Computed values

compound & symmetry & case & functional & remark & result \\
\hline
CdCu2S4Si & #31 & Bi substituting for S (site 1 of 3), substitution level 1/16 & DFT-r2SCAN & - & net magnetic moment of the simulation cell (spin only) 1 Bohr magnetons; maximum local spin moment 0.193 Bohr magnetons \\
Sn5Ge2Si3 & Imm2 & neutral Sn-on-Ge antisite (site 2 of 2), 30-atom cell & DFT-HSE06 & - & average DOS within approximately ±0.4 eV of the Fermi level 0.053 states/eV per atom \\
Co5FeHf4Mn2 & #12 & - & DFT-HSE06 & doubtful: it includes the strain energy of another functional's geometry & E_mix (ref. Hf2MnCo3 and Hf2MnFe3, both R-3m) -2.007 meV atom⁻¹ \\
InIr2Sc4 & #166 & neutral In vacancy, 49 atoms per supercell, pure elements as reference & DFT-PBEsol & - & formation enthalpy 1.21 eV \\
Ge4SeTe3 & Pm & neutral Te vacancy (site 2 of 2), 32-atom cell, from the pure elements & GAM & doubtful: it includes the strain energy of another functional's geometry & formation enthalpy 1.06 eV \\
Mo2TaTi & #63 & - & EAM (force field) & without LO-TO splitting & ω_max(Γ) 286 cm⁻¹ \\
rock salt tin selenide & #225 & Nb substituting for Sn, doped with 6.25% niobium & optB88-vdW & doubtful: the moment doesn't fit the electron count, so bands are partly filled on this k-mesh & net magnetic moment of the simulation cell (spin only) 2.502 Bohr magnetons; maximum local spin moment 1.872 Bohr magnetons \\
AlGa3Zn3 & #148 & - & HSE12 & - & average DOS within approximately ±0.4 eV of the Fermi level 0.226 states/eV per atom \\
ZrCu2Sn & P63/mmc & neutral H interstitial, 32-atom cell, from the pure elements & r2SCAN+SOC & doubtful: it includes the strain energy of another functional's geometry & formation enthalpy 0.77 eV \\
Mg2Pb5Se7 & P-1 & neutral Se vacancy (site 1 of 4), 28-atom cell, from the pure elements & DFT-HSE06 & doubtful: it includes the strain energy of another functional's geometry & formation enthalpy 2.54 eV \\
Co6FeGe & #187 & neutral Fe on the Co site (site 1 of 2), 24 atoms per supercell, pure elements as reference & DFT-r2SCAN & doubtful: the cells may differ in a second way, such as a distortion that only some of them made, so their differences needn't come from the stated change & formation enthalpy -0.17 eV \\
MnN2W & #194 & - & AM05 & - & average DOS within approximately ±0.4 eV of the Fermi level 0.435 states/eV per atom; DOS spin polarization near EF -5.48 %; maximum local spin moment 2.308 Bohr magnetons \\
Mg2CdZnO4 & I-42m & Cu substituting for Cd, 1 in 8 & GAM & - & theoretical largest eigenvalue gap in the neighborhood of the Fermi level 1.044 eV; theoretical HOMO-LUMO gap 0.000 eV \\
Hf2N5TiZr2 & #107 & (1 1 0) surface plane, 6.7 Å slab & DFT-r2SCAN & - & avg. NN distance rNN 2.166 angstrom; slab thickness between the outermost nuclei 4.782 angstrom; minimum interatomic distance 1.994 angstrom \\
EuHgPb & P63mc & (10-10) surface, 12.9 Å film & HSEsol & - & magnetization M 2.40 μ_B/atom \\
HfZr12Zn3 & P4/mmm & neutral C interstitial, 32-atom cell, from the pure elements & r2SCAN+D3(BJ)-ATM & - & formation enthalpy -1.54 eV \\